Calculated properties

Within HSE06, Na2ScSbSe4 (P2/m) is found to have a theoretical direct gap E$_{g}$^dir of 1.86 eV, a theoretical E$_{g}$ (with SOC) of 1.72 eV and a theoretical smallest direct gap including spin–orbit coupling (SOC) of 1.78 eV.
Within r²SCAN with spin–orbit coupling, triclinic C$_{18}$H$_{10}$F$_{6}$ (#2) is found to have a r2SCAN band gap with spin-orbit coupling of 1.45 eV.